Calculated properties

At the PBEsol + Landauer transport level, Ti at the symmetric (10-13)[1-210] tilt GB in Ru (hcp) (on Ru sites, solute coverage 4.5 atoms/nm²) (remark: the same calculation in r2SCAN missed its lab check on pure metals' clean boundaries; may not be converged) shows a specific resistance added to the clean boundary's of 0.187 fΩ m², a specific resistance of 0.507 fΩ m², a mean electron reflection probability of 47.0 % and a Landauer conductance per area of 0.9268 ×10¹⁵ S/m².